Simulation summary

1T-LiTiSe2 (space group P-3m1) by r2SCAN meta-GGA → formation enthalpy -1.42 eV atom⁻¹
monoclinic W3AsTe5 (space group C2/m, no. 12) by r²SCAN+rVV10 → magnetic moment per atom 0.00 μB per atom
tetragonal RbFe2(PO4)2 (space group I-4, no. 82) by r2SCAN meta-GGA → magnetic moment per atom 0.00 μB per atom
rhombohedral sodium gold telluride (NaAuTe) (space group R-3c, no. 167) by HSE06 hybrid DFT → computed E_gap 2.01 eV
orthorhombic vanadium oxide (V5O12) (space group Imm2, no. 44) by r2SCAN meta-GGA → formation enthalpy -2.34 eV atom⁻¹
RbLiOs2O6 (space group P63/mcm) by r2SCAN meta-GGA → magnetic moment per atom 0.00 μB per atom
tetragonal tantalum telluride (Ta3Te2) (space group I4/mmm, no. 139) by r²SCAN+rVV10 → magnetic moment per atom 0.00 μB per atom
double perovskite NaLa2OsO6 by DFT (PBE) → formation enthalpy -2.39 eV atom⁻¹
orthorhombic intermetallic Cs2NaAlBi2 (space group Ibam, no. 72) by DFT (PBE) → formation enthalpy -0.40 eV atom⁻¹
trigonal Li5Te2Br (space group P3m1, no. 156) by PBEsol, Reuss's bound at 300 K → Reuss-averaged bulk modulus at 300 K (PBEsol) 20 GPa
Li3LuO3 (space group R-3c) by r2SCAN meta-GGA → density 4.98 g/cm3, energy above the lowest-energy combination of other phases 103 meV atom⁻¹, energy of cohesion 5.08 eV atom⁻¹
monoclinic cesium chromium oxide (Cs2CrO4) (space group C2/m, no. 12) by r2SCAN meta-GGA → mass of O2 liberated in step 1 per unit mass of starting material 3.5 %
tetragonal Ba3ZnON2 (space group P4/mmm, no. 123) by DD-r²SCANH with spin-orbit coupling → smallest vertical gap relative to the band gap Eg, both from DD-r2SCANH 0.00 eV
rhombohedral potassium lead fluoride (KPbF3) (space group R3c, no. 161) by GLLB-SC → computed difference between the direct and fundamental band gaps (GLLB-SC) 0.38 eV
cubic intermetallic MgMnRh2 (space group Fm-3m, no. 225), double counting: fixed, kelvin: 600 by PBEsol+DMFT at 600 K with a fixed double counting → minimum of the magnetic-ion character at the VBM and at the CBM (DMFT, 0 if gapless or if the gap is set by a wide band) 0.0 %
Li3Zn2PN4 (space group I-42m) by HSE06 hybrid DFT → computed minimum direct energy gap 4.39 eV